DFT results

1. disilicon dinitride oxide (Cmc2$_{1}$), B-on-Si substitution complexed with H at an interstitial site, charge -1, spin 1/2, about C1 symmetry, nucleus: N with 3 Si at 1.72 Å, 2.63 Å from the atom with the most spin: PBEsol on HSE06 geometries (remark: this charge is never the stable one) isotropic part of the nitrogen-14 hyperfine tensor 4.43 MHz, b(¹⁴N) in A∥ = a + 2b 1.67 MHz, ¹⁴N nuclear quadrupole coupling constant -2.10 MHz, atomic spin population (Voronoi partitioning) 0.029 electrons
2. AsBaPd (P$\bar{6}$m2): r²SCAN (remark: without dispersion, so weakly bound layers or chains may lie too far apart) unit cell dimension a 4.357 Å, unit-cell parameter c 4.782 Å
3. Si$_{2}$H$_{6}$* dissociation to 2 SiH$_{3}$* on the Si termination of NiSi$_{2}$(111): harmonic transition-state theory on RPBE//rev-vdW-DF2 (remark: a lower path, on which other bonds change too, may exist; the reactant is unbound in this method, so this means little) log10 of the rate constant of the forward reaction in s⁻¹ at 200 °C 0.8, log10 of the rate constant of the forward reaction in s⁻¹ at 300 °C 2.7, log10 of the rate constant of the forward reaction in s⁻¹ at 400 °C 4.1
4. one Nb atom on free-standing graphene with a six-atom hole (one ring) whose 6 rim atoms each carry one H: r2SCAN+rVV10 (remark: not checked against measurements; the highest hop lies on one face, not in the crossing; assumes that the spin changes freely) activation energy for penetration of the sheet from the site where it lands 1.27 eV
5. a free-standing (101) film of 8 cation layers cut from polar orthorhombic (Pca21) HfO2, polar axis c, bare: r2SCAN+rVV10 (remark: not checked against measurements; it may have no barrier to the lower form; only metastable) average cation Bader charge in cation layer 7 (counted from the positive polar surface) 2.64 e, average cation Bader charge in cation layer 8 (counted from the positive polar surface) 2.59 e
6. (0001)-cut slab of B4 (wurtzite, P63mc) AlN with 6 cationic layers and vacuum on both sides, (2×2) surface cell, NH$_{2}$⁻ on the positive face and H⁺ on the negative face, 2 of each added per 33 Å²: r2SCAN+rVV10 (remark: not checked against measurements) average cation Bader charge in cation layer 1 (counted from the positive polar surface) 2.41 e, average cation Bader charge in cation layer 2 (counted from the positive polar surface) 2.42 e, average cation Bader charge in cation layer 3 (counted from the positive polar surface) 2.42 e, average cation Bader charge in cation layer 4 (counted from the positive polar surface) 2.42 e, average cation Bader charge in cation layer 5 (counted from the positive polar surface) 2.42 e, average cation Bader charge in cation layer 6 (counted from the positive polar surface) 2.42 e
7. amorphous In-Ga-Zn-O (In:Ga:Zn = 4:2:3), O atom (bonded to 4 In; 3.97 Å from the defect) at an O vacancy holding one H (charge -1; as H on metal; the missing O was bonded to 1 In, 1 Ga and 2 Zn; nearest metals In at 1.4 Å, In at 2.1 Å, In at 2.1 Å, Zn at 3.0 Å and Ga at 3.4 Å): HSE06 on r2SCAN geometries (remark: such values missed their lab check; a learned potential made the glass; metals trap two of the electrons, and in HSE06 such forms are almost never as stable as charge +1) ¹⁷O quadrupolar coupling constant C_Q 2.42 MHz
8. Cr-doped polar orthorhombic Hf$_{0.5}$Zr$_{0.5}$O$_{2}$ (Pca2₁) with Cr on 6.25% of cation sites and charge-compensating vacancies on 1.56% of O sites, σ = 0, one Hf$_{15}$Zr$_{15}$Cr$_{2}$O$_{63}$ SQS supercell, coherent polarization reversal with polar/spacer layer exchange: HSE06 on r2SCAN+rVV10 geometries (remark: not checked against measurements; the band's highest image may be no saddle; may be too low, as this method's own top may lie elsewhere; another path to the same state is lower) ferroelectric switching barrier 33.5 meV per formula unit
9. amorphous In-Ga-Zn-O (In:Ga:Zn = 5:1:6), O atom (bonded to 2 In and 2 Zn; 3.48 Å from the defect) at an O vacancy holding two H (charge 0; as two H on metals; the missing O was bonded to 1 In, 1 Ga and 1 Zn; nearest metals Zn at 1.9 Å, Ga at 1.9 Å, In at 2.3 Å, Zn at 3.4 Å and Zn at 3.5 Å): r²SCAN (remark: not checked against measurements; a learned potential made the glass; with the core hole its sign may differ) initial-state O 1s core-level binding energy shift relative to the O average in the defect-free film -0.05 eV, change in the atom's initial-state O 1s binding energy on introducing the defect -0.12 eV
10. clean Au(111) slab, etch step CHF3(g) → CHF2 (on 1 Au) + F (on 2 Au) (CHF3 breaking its C-F bond), 1.16 nm² supercell: rev-vdW-DF2//r2SCAN+rVV10 (remark: not checked against measurements) binding energy of the reactant on the surface before reaction (negative if bound) -0.14 eV, energy change from the separated reactants to the product 1.45 eV
11. InGaZnO$_{4}$ (amorphous), Ga atom (bonded to 4 O; 3.04 Å from the defect) at interstitial H (charge +1; as a hydroxyl; nearest metals Ga at 2.5 Å, Zn at 2.5 Å, Zn at 2.5 Å, Zn at 2.6 Å and Ga at 3.0 Å): r²SCAN (remark: such values missed their lab check; a learned potential made the glass) ⁷¹Ga quadrupolar coupling constant C_Q 20.5 MHz, η (EFG) 0.34
12. InMe3 adsorbed on amorphous Si3N4 with 4.3 NH2 and 4.3 NH per nm², coverage 0.86 per nm², intact: ωB97M-V//r2SCAN+rVV10 (remark: not checked against measurements; one small patch, and a learned potential made the glass; the surface is metastable, as it has a lower form; at best metastable, as a reacted form is lower in r2SCAN+rVV10) E$_{slab}$+ads − E$_{slab}$ − E$_{ads}$,free -1.27 eV
13. *CH$_{2}$CH$_{2}$CHC → *CHCH$_{2}$CHC + *H over Ru(0001): r2SCAN+rVV10//rev-vdW-DF2 (remark: the same calculation in rev-vdW-DF2 missed its lab check) activation barrier relative to the adsorbed reactant 0.36 eV
14. junction of two (111)-oriented face-centered cubic iridium crystals separated by 2 atomic planes of (110)-oriented body-centered cubic molybdenum, lowest layer named first, shared in-plane supercell holding 15:14:15 surface cells, peak strain 1.4%, angle between close-packed rows across the lower interface 11°, across the upper 11°, metal on both sides oriented alike: r2SCAN + Landauer transport (remark: this method missed its lab check on sharp joins of pure metals; an idealized interface; a layer is distorted or partly rebuilt; a lower structure may exist) Sharvin-corrected specific resistance 1.55 fΩ m², R̄ 74.6 %, Landauer–Büttiker conductance per unit area 0.4798 ×10¹⁵ S/m²
15. (111)-oriented CoSi$_{2}$ with a bare surface ending in the atomic planes Si, Co, Si, surface Co atom (bonded to 7 Si, and to P of the adsorbate; 0.4 Å below the adsorbate-free surface's top heavy atom) beside intact adsorbed PH3, surface coverage 0.91 nm⁻²: r2SCAN+rVV10 minimum bond distance r$_{min}$(Co–Si) 2.29 Å, max. Co-Si bond distance 2.50 Å, distance from surface Co to the bonded P atom of the adsorbate 2.15 Å
16. Σ51 (551)[1-10] symmetric tilt grain boundary in CsCl-type RhAl: RPBE (remark: not checked against measurements) GB energy 1.276 J m-2
17. the reaction Zn(C2H5)(acac)* → Zn(acac)* + C2H5* on Mo(110), acac: acetylacetonate: harmonic transition-state theory on optB88-vdW//rev-vdW-DF2 (remark: the same calculation in rev-vdW-DF2 missed its lab check on barriers; a reactant or product has no intact minimum) log10 of the rate constant of the forward reaction in s⁻¹ at 200 °C 6.9, log10 of the rate constant of the forward reaction in s⁻¹ at 300 °C 7.6, log10 of the rate constant of the forward reaction in s⁻¹ at 400 °C 8.2, log10 of the reactive sticking coefficient at 300 °C 0.0
18. the gas-phase ion-pair formation e⁻ + PCl3 → PCl2⁺ + Cl⁻ + e⁻: B2GP-PLYP-D3(BJ)//ωB97X-D3(BJ) (remark: not checked against measurements) thermochemical threshold at 0 K 8.27 eV
19. the gas-phase ion-pair formation e⁻ + Ta(O)Me3 → Ta(O)Me2⁺ + CH3⁻ + e⁻: PBE0-D3(BJ)//ωB97X-D3(BJ) (remark: not checked against measurements) thermochemical threshold at 0 K 10.77 eV
20. hydroxylated (0001) surface of wurtzite ZnO with 5.6 bridging OH groups per nm², O atom (in CH3O3S; bonded to S, and to Zn of the surface; accepting an H bond from O; one of 3 alike) of the adsorbed product of the step OH* + MeSO3H → O3SMe* + H2O, surface coverage 0.92 nm⁻²: r2SCAN+rVV10 (remark: the slab has an unscreened polarization field; the product may have lower forms) bond length d(O-S) 1.47 Å, adsorbate–substrate bond distance d(O–Zn) 2.15 Å, H-bond distance as acceptor, measured to the H on the donor O 2.01 Å, height relative to the topmost heavy atom of the surface before adsorption 0.7 Å
21. N-decorated O vacancy near the interface of amorphous Al$_{2}$O$_{3}$ on amorphous InGa$_{3}$Zn$_{2}$O$_{8}$, 0.7 Å deep in a-Al$_{2}$O$_{3}$, measured from interface 1: HSE06 (remark: one site in one model; its depth differs with its charge) net spin moment of the cell at charge +3 0.00 μ_B, distance from the N atom to its nearest bonded neighbor, O, in the +3 charge state 1.219 Å, IAO charge on the nitrogen atom (q = +3) -0.10 e
22. the gas-phase dissociative ionization e⁻ + OsO2Cl2 → OsOCl2 + O⁺ + 2 e⁻: ωB97M-V//ωB97X-D3(BJ) (remark: not checked against measurements) thermochemical threshold at 0 K 18.26 eV
23. Σ61 (650)[001] symmetric tilt grain boundary in fcc Rh: RPBE (remark: the same calculation in r2SCAN missed its lab check; a lower structure may exist; may depend on the cell's size) GB energy 0.978 J m-2
24. a-Ga$_{2}$O$_{3}$ with interstitial H, 180-atom model no. 7: HSE06 + transition-state theory with r2SCAN prefactors (remark: a learned potential made the glass; the activation energy is too high, to judge by measurements) log10 D (cm²/s) at 100 °C, q = +1 -17.7, log10 D (cm²/s) at 200 °C, q = +1 -14.4, log10 D (cm²/s) at 300 °C, q = +1 -12.2, log10 D (cm²/s) at 400 °C, q = +1 -10.7
25. tetragonal (P42/nmc) HfO2 with Al on 6.25% of the cation sites and compensating vacancies on 1.56% of the O sites, stress-free, one quasi-random Hf30Al2O63 cell: r2SCAN+rVV10 (remark: not checked against measurements; the tetragonal cell is distorted, and is tetragonal only on average) direction-averaged optical permittivity 4.63
26. elemental silicon, Li at an interstitial site, 1×10²⁰ cm⁻³ of defects in the +1 charge state, neglecting phonon-carrier scattering: r2SCAN + T-matrix and Boltzmann transport (remark: this method missed its lab check on dopants that give free carriers) mean phonon-defect scattering rate at 1 THz (force-constant perturbation only) 0.0059 ns⁻¹, mean phonon-defect scattering rate at 1.5 THz (force-constant perturbation only) 0.034 ns⁻¹, mean phonon-defect scattering rate at 2 THz (force-constant perturbation only) 0.12 ns⁻¹, mean phonon-defect scattering rate at 3 THz (force-constant perturbation only) 1.2 ns⁻¹, mean phonon-defect scattering rate at 4 THz (force-constant perturbation only) 14 ns⁻¹, mean phonon-defect scattering rate at 6 THz (force-constant perturbation only) 43 ns⁻¹
27. an isolated pair of neutral Mo and Te atoms, lowest electronic state found, relative to the separate atoms: scalar-relativistic r2SCAN (remark: not checked against measurements) interaction potential at an internuclear distance of 0.8 Å 620.8 eV, interaction potential at an internuclear distance of 0.9 Å 392.3 eV, interaction potential at an internuclear distance of 1 Å 257.4 eV, interaction potential at an internuclear distance of 1.1 Å 171.8 eV, interaction potential at an internuclear distance of 1.2 Å 115.3 eV, interaction potential at an internuclear distance of 1.3 Å 77.52 eV
28. gaseous WSF3, name: trifluorosulfidotungsten: ωB97X-D3(BJ) ZPE 0.219 eV, ω$_{min}$ (harmonic) 118 cm-1, highest normal-mode frequency (harmonic) 705 cm-1
29. (110)-oriented dinickel silicide surface (Pnma), outer planes as cut: Ni/Ni/Si/Si at depths of 0.0/0.4/0.5/0.7 Å, axes: 5.0 × 3.7 × 7.0 Å: r2SCAN+rVV10//rev-vdW-DF2 (remark: not checked against measurements) E$_{surf}$ 2.53 J m-2
30. the gas-phase ligand exchange Pt(acac)2 + Si2H6 → PtH(acac) + CH3C(O)CHC(CH3)OSiH2SiH3, acac: acetylacetonate: ωB97X-D3(BJ) distance between the newly bonded Si and O atoms in the second product 1.70 Å, Mayer bond order between the newly bonded Si and O atoms in the second product 1.09, q(Si) (Hirshfeld, reaction site, second product) 0.28 e
31. silicon adatom on a (110)-oriented, Si/Ta-terminated surface of CuAl$_{2}$-structure Ta$_{2}$Si, lowest-energy termination, no surface reconstruction: RPBE (remark: not checked against measurements; this ideal face wouldn't be stable in equilibrium) effective energy of formation at 300 °C with respect to the bulk stoichiometric crystal 0.11 eV
32. α-aluminium oxide, vacancy on the O sublattice, μ$_{tot}$(q = +1) = 1 μB, μ$_{tot}$(q = 0) = 0 μB: HSE06 (remark: such energies were too low in their lab check) E$_{em}$ for electron capture at q = +1 (vertical, if radiative) 2.43 eV, vertical optical ionization energy, electron to the conduction band, initial charge state 0 5.74 eV, photon energy of vertical emission on hole capture at charge 0, if radiative 2.37 eV, vertical absorption energy for exciting a valence band electron to the defect at charge +1 5.68 eV